Calculated properties

HISS gives an undercoordinated Ge atom (three bonds to Si, one dangling bond) near the boundary between SiO2 and the (001) surface of relaxed Si0.75Ge0.25 (0.5 Å into the Si0.75Ge0.25 from interface 2, total charge 0, reaction: Ge• + HF → Ge-F + H) (remark: one path at one site in one model; the released atom ends up bonded, not free; not checked against measurements) an E_TS − E_IS of 1.46 eV.
DFT-r2SCAN predicts that a regular O atom near the interface of SiO2 on Si(110) (1.0 Å into the amorphous SiO2 from interface 2, total charge +1, reaction: H in a bond of the channel → H on the interface's O) (remark: one path at one site in one model; not checked against measurements) has an E_TS − E_IS of 1.55 eV, a reverse energy barrier of 1.55 eV and an energy of the final state relative to the initial state of 0.00 eV.
DFT-r2SCAN gives a Ge dangling bond (backed by three Ge) near the interface of GeO2 on Ge(001) (1.5 Å into the Ge from interface 2, total charge 0, reaction: Ge• + NH3 → Ge-NH2 + H) (remark: one path at one site in one model; the bonds that change differ from those named; the released atom ends up bonded, not free; not checked against measurements) an E_TS − E_IS of 1.34 eV.
DFT-r2SCAN gives oxygen vacancy near the Al2SiO5/GaN(0001) interface (2.4 Å into the amorphous Al2SiO5 from interface 1, the Ga face, (0001), of GaN against Al2SiO5, total charge 0, reaction: Si-Si + H2 → Si-H + H-Si) (remark: one path at one site in one model; the reactants have a lower arrangement; not checked against measurements) an E_TS − E_IS of 0.50 eV and an energy of the final state relative to the initial state of -1.99 eV.
DFT-HSE06 gives an unsaturated Ga bond with As_2O back-bonds near the interface of Al2O3 on cation-terminated In0.5Ga0.5As(001) (0.5 Å into the In0.5Ga0.5As from interface 2, the lower cation-terminated (001) face of In0.5Ga0.5As against Al2O3, total charge 0, reaction: Ga-Cl + H2O → Ga-OH + HCl) (remark: one path at one site in one model; not checked against measurements) an E_TS − E_IS of 1.70 eV, a reverse energy barrier of 0.11 eV and an energy of the final state relative to the initial state of 1.59 eV.
r2SCAN+rVV10 predicts that a Ge-centred dangling bond with Si₂Ge back-bonds near the SiO2/Si0.5Ge0.5(001) interface with Si0.5Ge0.5 at its own relaxed lattice constant (1.4 Å into the Si0.5Ge0.5 from interface 1, total charge 0, reaction: Ge• + HF → Ge-F + H) (remark: one path at one site in one model; the released atom ends up bonded, not free; not checked against measurements) has an E_TS − E_IS of 1.71 eV, a reverse energy barrier of 1.20 eV and an energy of the final state relative to the initial state of 0.51 eV.
DFT-HSE06 predicts that the •Ge≡Ge3 defect near the HfO2/Ge(001) interface (0.7 Å into the Ge from interface 2, the lower (001) face of Ge against HfO2, total charge 0, reaction: Ge• + HF → Ge-F + H) (remark: one path at one site in one model; the released atom ends up bonded, not free; an end point may not be fully relaxed; not checked against measurements) has an E_TS − E_IS of 0.09 eV.
DFT-r2SCAN predicts that Si dangling bond with mixed Ge/O/Si backbonding near the interface of a HfO2/SiO2 stack on Si0.5Ge0.5(001) pseudomorphic to Si (0.4 Å into the Si0.5Ge0.5 from interface 4, the lower (001) face of Si0.5Ge0.5 against SiO2, total charge 0, reaction: Si-H + HF → Si-F + H2) (remark: one path at one site in one model; not checked against measurements) has an E_TS − E_IS of 1.60 eV, a reverse energy barrier of 2.59 eV and an energy of the final state relative to the initial state of -0.99 eV.
RPBE gives a regular near-interfacial C-C bond in SiO2-on-4H-SiC model 4 (polar basal planes) (1.1 Å into the 4H-SiC from interface 1, the Si face, (0001), of 4H-SiC against SiO2, total charge 0, reaction: C-C + H2S → C-SH + H-C) (remark: one path at one site in one model; an end point may not be fully relaxed; more than one step, with one saddle converged; not checked against measurements) an E_TS − E_IS of 2.93 eV.